Simulation summary

DFT (r2SCAN) run on BaK₄O₉Si₃ (#40) finished: highest phonon frequency = 1086 cm-1, highest longitudinal phonon frequency at gamma = 1083 cm-1, mean phonon frequency = 376 cm-1, Debye temperature of the mean phonon frequency = 720 K, widest phonon gap = 198 cm-1, zero point energy = 69.8 meV/atom
r2SCAN + SOC run on BaGe₆N₈ (#44), conduction-band electrons finished: highest power factor over relaxation time (300 K) = 13 ×10¹⁰ W/(m K² s), highest power factor over relaxation time (600 K) = 28 ×10¹⁰ W/(m K² s), highest power factor over relaxation time (900 K) = 41 ×10¹⁰ W/(m K² s)
r2SCAN+U run on columbite CoNb₂O₆, at a temperature of 300 K finished: lattice thermal conductivity = 5.5 W/(m K), isotopically pure lattice thermal conductivity = 5.5 W/(m K), lattice thermal conductivity in 100 nm grains = 4.0 W/(m K), lattice thermal diffusivity = 2.0 mm²/s, isochoric heat capacity = 2.75 MJ/(m³ K), heat capacity weighted anharmonic linewidth percent of frequency = 2.0
DFT (r2SCAN) run on maslovite (BiPtTe) finished: superconducting temperature at other mu star (0.10) = 0.68 K, superconducting temperature at other mu star (0.16) = 0.14 K